First-principles data

At the r2SCAN level, a Zn atom (bonded to 4 O; 2.55 Å from the defect) at an O vacancy (charge +2; the missing O was bonded to 2 In and 2 Zn; nearest metals Zn at 2.2 Å, In at 2.3 Å, In at 2.4 Å, Zn at 2.5 Å and Zn at 3.4 Å) in amorphous InGaZnO4 (remark: not checked against measurements; a learned potential made the glass; without the cell's charged background, about 0.2 eV higher per unit of positive charge; with the core hole its sign may differ) shows a Zn 1s XPS binding energy shift (initial-state approximation) referenced to the mean of all Zn sites in the defect-free film of 0.29 eV and an initial-state ΔBE(Zn 1s) vs. the same atom without the defect of 0.29 eV.